First-principles data

compound, case, functional, remark, E_int at R = 1.2 Å [eV], E_int at R = 1.3 Å [eV], E_int at R = 1.4 Å [eV], E_int at R = 1.5 Å [eV], E_int at R = 1.6 Å [eV], E_int at R = 1.8 Å [eV]
barium–thallium neutral-atom pair in isolation, "lowest electronic state found, relative to the separated-atom limit", scalar-relativistic PBE0, "not checked against measurements; lacks spin-orbit coupling, which matters here", 161.5, 108.9, 74.81, 52.04, 36.52, 18.24